Calculated properties

Within r2SCAN+rVV10, 4-atom iron cluster on the (110) surface of molybdenum (lowest flat-lying form) is found to have a d_min(Fe-Fe) in the cluster of 2.50 Å, a nearest-neighbor distance to a surface Mo atom of 2.43 Å, a total Bader charge of the cluster of -0.20 e, a net spin magnetization of the cluster by Hirshfeld partitioning of 12.4 μ_B and an energy to detach the cluster from the support with its shape held frozen (positive if bound) of 11.84 eV.